* α-cristobalite SiO$_2$(101) with a surface NH$_2$ density of 4.9 nm⁻², band of the rock of NH2 bonded to Si (2 modes per cell) at the reacting site after the step N-H* + Hf(NEtMe)4 → N-Hf(NEtMe)3* + HNEtMe, 1.6 nm² per periodic cell: r²SCAN+rVV10 (remark: one of several forms of this termination; the product may have lower forms) share of the named motion in the band 36 %
* oxygen vacancy near the a-HfO$_2$/a-InGaZn$_4$O$_7$ interface, site with 1 Ga and 2 Zn neighbors in amorphous InGaZn$_4$O$_7$, 4.0 Å away from interface 2: TASK (remark: one site in one model; a metastable level in HSE06; the glass itself may hold the carrier; includes a wider rearrangement of the stack; not converged with the cell's size; a lower structure may be missing; the same calculation in HSE06 missed its lab check) transition level above valence band of amorphous InGaZn4O7 (+2/+1) 2.07 eV
* amorphous Si$_3$N$_4$ with 4.3 NH$_2$ and 4.3 NH per 100 Å² of surface, reaction Ru(tmm)(CO)3 → Ru(tmm)(CO)2* + CO (Ru(tmm)(CO)3 = tricarbonyl(trimethylenemethane)ruthenium) at a full inhibitor layer of benzoic acid (bound by PhCOOH + NH2* → C7H5O2* + NH3; 4.3 per nm²), less one molecule per cell,, 1.16 nm² surface unit cell, gas-phase pressure of 10 Pa: transition-state theory on ωB97M-V//r²SCAN+rVV10 (remark: not checked against measurements; a higher saddle may lie on the way; from a constrained structure, not a true saddle; its edge-sharing tetrahedra may be unusually reactive; one patch of a glass that a learned potential made; the slab has a lower form; with estimated vibrations) log10 of the rate constant of the reaction from the adsorbed state in s⁻¹ (250 °C) -13.5
* bare Cu(111), reaction Hf(NMe2)4 → C8H23HfN4* + H* (by C-H scission; Hf(NMe2)4 = tetrakis(dimethylamido)hafnium) at a full inhibitor layer of HCOOH (bound by HCOOH → CHO2* + ½ H2; 6.7 per nm²), less one molecule per cell,, 1.48 nm² cell: rev-vdW-DF2//r²SCAN+rVV10 (remark: not checked against measurements; the inhibitors move aside, over an unknown barrier) reaction energy (from the separated reactants to the adsorbed products) -1.59 eV
* wurtzite AlN with Mg on 16.7% of the cation sites and Zr on 16.7% of the cation sites, (0001) film at -3% biaxial strain, one quasi-random Al32Mg8Zr8N48 cell: r²SCAN+rVV10 (remark: not checked against measurements) lattice constant a 3.146 Å, lattice constant c 5.181 Å
* amorphous phase of In-Ga-Zn-O with 4:1:1 cation stoichiometry, In atom (neighbours O at 2.05, 2.09, 2.19, 2.19, 2.20 and 2.26 Å; nearest metal Zn at 3.03 Å), defect-free, melt-quenched sample 3: r²SCAN ΔSCF (remark: not checked against measurements; a learned potential made the glass) core-level In 3d binding-energy shift (relative to its element's mean in the defect-free film) -0.49 eV
* amorphous phase of In-Ga-Zn-O with 3:1:1 cation stoichiometry, In atom (with a share of the trapped electrons; neighbours O at 2.12, 2.23, 2.25 and 2.28 Å; H at 2.03 Å; nearest metal Ga at 2.76 Å; 1.98 Å from the defect) at an O vacancy holding one H (charge -1; as H on metal; the missing O was bonded to 3 In and 1 Ga; nearest metals Ga at 1.4 Å, In at 2.0 Å, In at 2.5 Å, In at 3.6 Å and Ga at 3.9 Å): LAK ΔSCF on r²SCAN geometries (remark: not checked against measurements; a learned potential made the glass; metals trap two of the electrons, and in HSE06 such forms are almost never as stable as charge +1; without the cell's charged background, about 0.2 eV higher per unit of positive charge) core-level In 3d binding-energy shift (relative to its element's mean in the defect-free film) -0.22 eV
* amorphous phase of InGaZnO$_4$ (270 K/ps quench), O atom (of a hydroxyl; neighbours Ga at 1.86 Å (which has 4 O), In at 2.20 Å (5 O); H at 0.967 Å; 0.97 Å from the defect) at interstitial H (charge -1; as a hydroxyl; nearest metals Ga at 2.5 Å, In at 2.7 Å, Zn at 3.0 Å, In at 3.4 Å and In at 3.5 Å): HSE06 on r²SCAN geometries (remark: such values missed their lab check; a learned potential made the glass; it may ionize in a larger cell; metals trap two of the electrons, and in HSE06 such forms are almost never as stable as charge +1; the sign means little, as η is near 1) quadrupole coupling C_Q of ¹⁷O 7.20 MHz, field-gradient asymmetry η 0.93